DFT results

A missing gallium atom neighboring a substitutional fluorine impurity at the oxygen site in monoclinic gallium(III) oxide (CN(Ga site) = 4 O at 1.84 Å on average, CN(O site) = 3 Ga at 1.91 Å on average, total moment 1 μ_B in the -1 charge state and 0 μ_B in the -2 charge state, using the metastable structure of the -2 charge state) was studied in HISS (remark: such values missed their lab check), where its lattice relaxation energy in charge state -1, starting from the relaxed structure of charge state -2 equals 1.40 eV, its S_HR in charge state -1, from the geometry of charge state -2 equals 34, its effective vibrational energy ħΩ of the charge -1 state along the -1/-2 configuration coordinate equals 37 meV, its lattice relaxation energy in charge state -2, starting from the relaxed structure of charge state -1 equals 1.43 eV, its S_HR in charge state -2, from the geometry of charge state -1 equals 32 and its effective vibrational energy ħΩ of the charge -2 state along the -1/-2 configuration coordinate equals 40 meV.
Within HISS, a substitutional sulfur impurity neighboring a substitutional gallium impurity in germanium (spin state with total moment 0 μB for defect charge +1 and 1 μB for defect charge 0) (remark: such values missed their lab check) is found to have a lattice relaxation energy in charge state +1, starting from the relaxed structure of charge state 0 of 0.05 eV, a S_HR in charge state +1, from the geometry of charge state 0 of 3.6, an effective vibrational energy ħΩ of the charge +1 state along the +1/0 configuration coordinate of 14 meV, a lattice relaxation energy in charge state 0, starting from the relaxed structure of charge state +1 of 0.04 eV, a S_HR in charge state 0, from the geometry of charge state +1 of 3.2 and an effective vibrational energy ħΩ of the charge 0 state along the +1/0 configuration coordinate of 13 meV.
A substitutional nickel impurity at the germanium site in rutile germania (spin state with total moment 0 μB for defect charge 0 and 1 μB for defect charge -1) was studied in r2SCAN (remark: such values missed their lab check), where its lattice relaxation energy in charge state 0, starting from the relaxed structure of charge state -1 equals 0.82 eV, its S_HR in charge state 0, from the geometry of charge state -1 equals 12, its effective vibrational energy ħΩ of the charge 0 state along the 0/-1 configuration coordinate equals 60 meV, its lattice relaxation energy in charge state -1, starting from the relaxed structure of charge state 0 equals 0.88 eV, its S_HR in charge state -1, from the geometry of charge state 0 equals 13 and its effective vibrational energy ħΩ of the charge -1 state along the 0/-1 configuration coordinate equals 62 meV.
Within DD-r2SCAN, Ti on Hf's site next to interstitial H in monoclinic HfO2 (P21/c) (net spin 1 μB at charge 0 and 0 μB at charge -1, in a metastable form at charge 0) (remark: one charge is never the lowest (negative U); a lower electronic state was found; such values missed their lab check) is found to have a lattice relaxation energy in charge state 0, starting from the relaxed structure of charge state -1 of 3.40 eV and a lattice relaxation energy in charge state -1, starting from the relaxed structure of charge state 0 of 2.55 eV.
Within HSE06, a substitutional vanadium impurity at the lanthanum site in hexagonal lanthana (No. 164) (spin state with total moment 0 μB for defect charge +2 and 1 μB for defect charge +1) (remark: such values missed their lab check) is found to have a lattice relaxation energy in charge state +2, starting from the relaxed structure of charge state +1 of 1.39 eV, a S_HR in charge state +2, from the geometry of charge state +1 of 38, an effective vibrational energy ħΩ of the charge +2 state along the +2/+1 configuration coordinate of 33 meV, a lattice relaxation energy in charge state +1, starting from the relaxed structure of charge state +2 of 1.42 eV, a S_HR in charge state +1, from the geometry of charge state +2 of 39 and an effective vibrational energy ħΩ of the charge +1 state along the +2/+1 configuration coordinate of 32 meV.
Within HSE06, a monovacancy neighboring a substitutional tin impurity in carbon (No. 227) (spin state with total moment 1 μB for defect charge -1 and 0 μB for defect charge -2) (remark: such values missed their lab check) is found to have a lattice relaxation energy in charge state -1, starting from the relaxed structure of charge state -2 of 0.04 eV, a S_HR in charge state -1, from the geometry of charge state -2 of 0.40, an effective vibrational energy ħΩ of the charge -1 state along the -1/-2 configuration coordinate of 98 meV, a lattice relaxation energy in charge state -2, starting from the relaxed structure of charge state -1 of 0.04 eV, a S_HR in charge state -2, from the geometry of charge state -1 of 0.40 and an effective vibrational energy ħΩ of the charge -2 state along the -1/-2 configuration coordinate of 99 meV.
Sb on N's site in wurtzite AlN (P63mc) (net spin 1 μB at charge +1 and 0 μB at charge 0) was studied in HISS (remark: such values missed their lab check), where its lattice relaxation energy in charge state +1, starting from the relaxed structure of charge state 0 equals 0.80 eV, its S_HR in charge state +1, from the geometry of charge state 0 equals 14, its effective vibrational energy ħΩ of the charge +1 state along the +1/0 configuration coordinate equals 47 meV, its lattice relaxation energy in charge state 0, starting from the relaxed structure of charge state +1 equals 0.84 eV, its S_HR in charge state 0, from the geometry of charge state +1 equals 15 and its effective vibrational energy ħΩ of the charge 0 state along the +1/0 configuration coordinate equals 49 meV.
Within HISS, Al on C's site in 4H-SiC (P63mc) (on the quasi-cubic site of C, net spin 2 μB at charge +3 and 1 μB at charge +2) (remark: the spin is unsure; the same atoms are lower as another defect; such values missed their lab check) is found to have a lattice relaxation energy in charge state +3, starting from the relaxed structure of charge state +2 of 0.49 eV, a S_HR in charge state +3, from the geometry of charge state +2 of 9.3, an effective vibrational energy ħΩ of the charge +3 state along the +3/+2 configuration coordinate of 47 meV, a lattice relaxation energy in charge state +2, starting from the relaxed structure of charge state +3 of 0.53 eV, a S_HR in charge state +2, from the geometry of charge state +3 of 9.5 and an effective vibrational energy ħΩ of the charge +2 state along the +3/+2 configuration coordinate of 50 meV.
A substitutional platinum impurity at the titanium site in rutile titania (spin state with total moment 1 μB for defect charge +1 and 0 μB for defect charge 0) was studied in DD-r2SCAN (remark: depends on the cell's size; such values missed their lab check), where its lattice relaxation energy in charge state +1, starting from the relaxed structure of charge state 0 equals 0.65 eV, its S_HR in charge state +1, from the geometry of charge state 0 equals 17, its effective vibrational energy ħΩ of the charge +1 state along the +1/0 configuration coordinate equals 28 meV, its lattice relaxation energy in charge state 0, starting from the relaxed structure of charge state +1 equals 0.88 eV, its S_HR in charge state 0, from the geometry of charge state +1 equals 23 and its effective vibrational energy ħΩ of the charge 0 state along the +1/0 configuration coordinate equals 31 meV.
Within HISS, a substitutional magnesium impurity at the aluminum site in α-aluminum oxide (spin state with total moment 2 μB for defect charge +1 and 1 μB for defect charge 0) (remark: from an extrapolated curve; such values missed their lab check) is found to have a lattice relaxation energy in charge state +1, starting from the relaxed structure of charge state 0 of 1.55 eV and a S_HR in charge state +1, from the geometry of charge state 0 of 25.
Y on Zr's site in monoclinic ZrO2 (P21/c) (net spin 2 μB at charge +1 and 1 μB at charge 0, in a metastable form at charge 0) was studied in HISS (remark: the same atoms are lower as another defect; such values missed their lab check), where its lattice relaxation energy in charge state 0, starting from the relaxed structure of charge state +1 equals 1.52 eV.
A substitutional phosphorus impurity at the silicon site neighboring a substitutional magnesium impurity at the silicon site in alpha-quartz silicon dioxide (No. 154) (spin state with total moment 1 μB for defect charge +2 and 0 μB for defect charge +1) was studied in r2SCAN (remark: it has rearranged away from the named sites; the spin is unsure; one charge would lose its carrier to a band; from an extrapolated curve; such values missed their lab check), where its lattice relaxation energy in charge state +2, starting from the relaxed structure of charge state +1 equals 1.08 eV and its S_HR in charge state +2, from the geometry of charge state +1 equals 31.
Within HISS, a substitutional sulfur impurity at the oxygen site in ordered Hf0.5Zr0.5O2 (No. 7) (2Hf+2Zr-coordinated O site (mean 2.19 Å), net spin polarization 1 μB in the +5 charge state and 0 μB in the +4 charge state, +5 state taken in its metastable configuration) (remark: it has rearranged away from the named sites; one charge is never the lowest (negative U); an unsure charge correction; a lower structure may be missing; such values missed their lab check) is found to have a lattice relaxation energy in charge state +5, starting from the relaxed structure of charge state +4 of 1.07 eV, a S_HR in charge state +5, from the geometry of charge state +4 of 31, an effective vibrational energy ħΩ of the charge +5 state along the +5/+4 configuration coordinate of 29 meV, a lattice relaxation energy in charge state +4, starting from the relaxed structure of charge state +5 of 1.32 eV, a S_HR in charge state +4, from the geometry of charge state +5 of 37 and an effective vibrational energy ħΩ of the charge +4 state along the +5/+4 configuration coordinate of 31 meV.
A substitutional carbon impurity at the silicon site neighboring a substitutional boron impurity at the silicon site in β-silicon nitride (spin state with total moment 1 μB for defect charge -2 and 0 μB for defect charge -3) was studied in HISS (remark: the pair isn't bound at some charges; such values missed their lab check), where its lattice relaxation energy in charge state -2, starting from the relaxed structure of charge state -3 equals 2.82 eV and its lattice relaxation energy in charge state -3, starting from the relaxed structure of charge state -2 equals 2.12 eV.
Within HISS, a substitutional phosphorus impurity at the selenium site in 2H-tungsten diselenide (spin state with total moment 1 μB for defect charge 0 and 0 μB for defect charge -1) (remark: from an extrapolated curve; such values missed their lab check) is found to have a lattice relaxation energy in charge state 0, starting from the relaxed structure of charge state -1 of 0.03 eV and a S_HR in charge state 0, from the geometry of charge state -1 of 1.7.
Sb on Si's site next to interstitial C in diamond cubic Si (Fd-3m) (net spin 0 μB at charge +1 and 1 μB at charge 0) was studied in HISS (remark: such values missed their lab check), where its lattice relaxation energy in charge state +1, starting from the relaxed structure of charge state 0 equals 0.20 eV, its S_HR in charge state +1, from the geometry of charge state 0 equals 8.8, its effective vibrational energy ħΩ of the charge +1 state along the +1/0 configuration coordinate equals 23 meV, its lattice relaxation energy in charge state 0, starting from the relaxed structure of charge state +1 equals 0.11 eV, its S_HR in charge state 0, from the geometry of charge state +1 equals 5.2 and its effective vibrational energy ħΩ of the charge 0 state along the +1/0 configuration coordinate equals 22 meV.
Within DD-r2SCAN, a substitutional manganese impurity at the gallium site neighboring a substitutional calcium impurity at the gallium site in gallium(III) nitride (spin state with total moment 3 μB for defect charge 0 and 4 μB for defect charge -1) (remark: such values missed their lab check) is found to have a lattice relaxation energy in charge state 0, starting from the relaxed structure of charge state -1 of 0.60 eV, a S_HR in charge state 0, from the geometry of charge state -1 of 10, an effective vibrational energy ħΩ of the charge 0 state along the 0/-1 configuration coordinate of 53 meV, a lattice relaxation energy in charge state -1, starting from the relaxed structure of charge state 0 of 0.71 eV, a S_HR in charge state -1, from the geometry of charge state 0 of 12 and an effective vibrational energy ħΩ of the charge -1 state along the 0/-1 configuration coordinate of 53 meV.
Se on O's site in bixbyite In2O3 (Ia-3) (net spin 1 μB at charge +1 and 0 μB at charge 0) was studied in HISS (remark: one charge is never the lowest (negative U); such values missed their lab check), where its lattice relaxation energy in charge state +1, starting from the relaxed structure of charge state 0 equals 1.04 eV, its S_HR in charge state +1, from the geometry of charge state 0 equals 46, its effective vibrational energy ħΩ of the charge +1 state along the +1/0 configuration coordinate equals 19 meV, its lattice relaxation energy in charge state 0, starting from the relaxed structure of charge state +1 equals 1.49 eV, its S_HR in charge state 0, from the geometry of charge state +1 equals 60 and its effective vibrational energy ħΩ of the charge 0 state along the +1/0 configuration coordinate equals 22 meV.
Within r2SCAN, a substitutional zirconium impurity at the yttrium site in cubic yttria (on Y bonded to 6 O at 2.28 Å on average, magnetization 0 μB per cell at charge +1 and 1 μB per cell at charge 0, not the lowest-energy form at charge +1) (remark: such values missed their lab check) is found to have a lattice relaxation energy in charge state +1, starting from the relaxed structure of charge state 0 of 1.20 eV, a S_HR in charge state +1, from the geometry of charge state 0 of 29, an effective vibrational energy ħΩ of the charge +1 state along the +1/0 configuration coordinate of 36 meV and an effective vibrational energy ħΩ of the charge 0 state along the +1/0 configuration coordinate of 34 meV.
Within r2SCAN, a substitutional platinum impurity at the zinc site in zinc(II) oxide (spin state with total moment 2 μB for defect charge +2 and 1 μB for defect charge +1) (remark: the spin is unsure; from an extrapolated curve; such values missed their lab check) is found to have a lattice relaxation energy in charge state +2, starting from the relaxed structure of charge state +1 of 0.56 eV and a S_HR in charge state +2, from the geometry of charge state +1 of 37.
Within HISS, a substitutional phosphorus impurity at the silicon site in sinoite (disilicon dinitride oxide) (spin state with total moment 0 μB for defect charge +1 and 1 μB for defect charge 0) (remark: one charge is never the lowest (negative U); from an extrapolated curve; such values missed their lab check) is found to have a lattice relaxation energy in charge state 0, starting from the relaxed structure of charge state +1 of 2.54 eV and a S_HR in charge state 0, from the geometry of charge state +1 of 46.
Within r2SCAN, a substitutional platinum impurity at the indium site in indium(III) phosphide (spin state with total moment 3 μB for defect charge 0 and 2 μB for defect charge -1) (remark: the spin is unsure; such values missed their lab check) is found to have a lattice relaxation energy in charge state 0, starting from the relaxed structure of charge state -1 of 0.17 eV, a S_HR in charge state 0, from the geometry of charge state -1 of 13, an effective vibrational energy ħΩ of the charge 0 state along the 0/-1 configuration coordinate of 11 meV, a lattice relaxation energy in charge state -1, starting from the relaxed structure of charge state 0 of 0.16 eV, a S_HR in charge state -1, from the geometry of charge state 0 of 13 and an effective vibrational energy ħΩ of the charge -1 state along the 0/-1 configuration coordinate of 11 meV.